freestanding anatase-phase (I41/amd) TiO2 nanosheet with (110) faces and 6 cation layers, adsorbate-free
functional: r²SCAN on r²SCAN+rVV10 geometries
remark: not checked against measurements; these methods wrongly put other TiO2 phases below rutile
energy relative to the bulk rutile (P42/mnm) phase: 631.7 meV per cation
energy of the crystal that it was cut from relative to the bulk rutile (P42/mnm) phase: -42.5 meV per cation